First-principles data

| crystal | symmetry | case | expt. | functional | remark | electron band mass [m0] |
|---|---|---|---|---|---|---|
| orthorhombic Al3As4Ga2P | Imm2 | - | - | LAK | - | 0.23 |
| Ge2ZrF8 | C2/m | sheet, 2 layers | - | vdW-DF2 | doubtful | 1.75 |
| monoclinic SSbScSe2 | Pm | - | - | r2SCAN+rVV10 | - | 0.68 |
| orthorhombic SeSi | Cmc21 | - | - | LDA | - | 0.43 |
| BaCa3Ag4Se2Te2F4 | I4mm | - | - | r²SCAN | - | 0.29 |
| orthorhombic Al4InSb5 | Imm2 | - | - | r2SCAN+D4 | doubtful | 0.29 |
| tetragonal BiO8TaY2 | I-4m2 | - | - | r2SCAN+rVV10 | - | 0.79 |
| tetragonal Mg5S4Se | I4/mmm | - | - | HSE06 | doubtful | 0.33 |
| orthorhombic As3In6P2Sb | Pmm2 | - | - | LAK | - | 0.05 |
| stishovite (SiO2) | P42/mnm | - | SiO2 (amorphous): electron mass 0.5 m_e (film, tunnelling effective mass, thermally grown thin oxide, Fowler-Nordheim tunnelling) | r2SCAN+rVV10 | - | 0.44 |
| monoclinic Bi2In2STe5 | Pm | - | - | r2SCAN+D3(BJ) | doubtful | 0.28 |
| Ba2CaB2Se5S | P1 | - | - | PBEsol | doubtful | 0.88 |
| fluorite-type F2Mg | Fm-3m | - | - | LDA | - | 0.49 |
| rhombohedral CaO6S2 | R3 | - | - | LDA | - | 0.94 |
| monoclinic AgBr2I | C2/m | - | - | r2SCAN+D4 | doubtful | 0.44 |
| orthorhombic C16Ca3Mg5 | Fmmm | - | - | PBEsol | - | 0.46 |
| orthorhombic AgRbS2Zn | Cmme | - | - | PBEsol | - | 0.34 |
| monoclinic H8Se3Sr8Te | C2/m | - | - | HSE06 | - | 0.41 |
| monoclinic Br4InOTa | C2 | - | - | PBEsol | - | 0.66 |
| monoclinic Ag2Cr2S6Sb | C2/m | - | - | LDA | doubtful: the gap is so narrow that the bands may be inverted | 0.38 |
| trigonal F6SrZn2 | P-31m | - | - | PBEsol | - | 0.53 |
| Bi2Te3 | R3m | sheet, 1 layer | - | HSE06+D3 | - | 0.10 |
| trigonal Ag3S6ScY2 | P31m | - | - | PBEsol | - | 0.81 |
| rhombohedral HgMgS4Zn2 | R3m | - | - | rMS-RPBEl | - | 0.17 |